DFT results

[HISS] monoclinic hafnium oxide in P21/c, No. 14, Te atom occupying an O lattice site, 3-coordinate O site, mean O–Hf bond length 2.08 Å, spin-only moments 0 μB (charge +2) and 1 μB (charge +1) (remark: it has rearranged away from the named sites; one charge is never the lowest (negative U); the host also self-traps holes; such values missed their lab check): vertical optical emission energy, defect to valence band, charge +1 before capture = 1.85 eV, vertical photoionization energy for hole emission from charge state +2 = 5.60 eV
[DD-r²SCAN] β-silicon nitride, O atom occupying a N lattice site, 3-coordinate N site, mean N–Si bond length 1.73 Å, spin-only moments 1 μB (charge 0) and 0 μB (charge -1) (remark: one charge is never the lowest (negative U); such values missed their lab check): vertical emission energy for radiative electron capture at charge state 0 = 1.14 eV, Franck-Condon photoionization energy for electron release from charge -1 = 3.76 eV, vertical optical emission energy, defect to valence band, charge -1 before capture = 3.19 eV, vertical photoionization energy for hole emission from charge state 0 = 5.81 eV
[DD-r²SCAN] α-quartz silica, Ir atom occupying a Si lattice site, spin-polarized, total moment 2 μB at charge state -3 and 1 μB at charge state -4 (remark: the spin is unsure; an unsure charge correction; such values missed their lab check): vertical emission energy for radiative electron capture at charge state -3 = 0.21 eV, Franck-Condon photoionization energy for electron release from charge -4 = 2.36 eV, vertical optical emission energy, defect to valence band, charge -4 before capture = 8.22 eV, vertical photoionization energy for hole emission from charge state -3 = 10.37 eV
[HISS] silicon-I, substitutional N impurity neighboring a vacancy, spin-polarized, total moment 0 μB at charge state +1 and 1 μB at charge state 0 (remark: such values missed their lab check): vertical emission energy for radiative electron capture at charge state +1 = 0.94 eV, Franck-Condon photoionization energy for electron release from charge 0 = 1.29 eV, vertical optical emission energy, defect to valence band, charge 0 before capture = 0.13 eV, vertical photoionization energy for hole emission from charge state +1 = 0.48 eV
[DD-r²SCAN] corundum (alumina), Pd atom occupying an Al lattice site, spin-polarized, total moment 1 μB at charge state -2 and 0 μB at charge state -3 (remark: such values missed their lab check): vertical emission energy for radiative electron capture at charge state -2 = 0.41 eV, Franck-Condon photoionization energy for electron release from charge -3 = 3.75 eV, vertical optical emission energy, defect to valence band, charge -3 before capture = 6.40 eV, vertical photoionization energy for hole emission from charge state -2 = 9.74 eV
[r2SCAN] bixbyite indium oxide, P atom occupying an O lattice site, spin-polarized, total moment 1 μB at charge state +4 and 0 μB at charge state +3 (remark: it has rearranged away from the named sites; one charge is never the lowest (negative U); such energies were too low in their lab check): vertical emission energy for radiative electron capture at charge state +4 = 0.33 eV
[HSE06] wurtzite GaN in P63mc, Li on Ga's site, net spin 2 μB at charge 0 and 1 μB at charge -1 (remark: such energies were too low in their lab check): vertical emission energy for radiative electron capture at charge state 0 = 1.96 eV, vertical photoionization energy for hole emission from charge state 0 = 1.25 eV
[r2SCAN] 4H-silicon carbide, Ir atom occupying a Si lattice site, at a hexagonal (h) Si lattice site, total spin moment 1 μB in the 0 charge state and 2 μB in the -1 charge state (remark: such energies were too low in their lab check): vertical emission energy for radiative electron capture at charge state 0 = 0.36 eV, Franck-Condon photoionization energy for electron release from charge -1 = 0.89 eV, vertical optical emission energy, defect to valence band, charge -1 before capture = 1.71 eV, vertical photoionization energy for hole emission from charge state 0 = 2.25 eV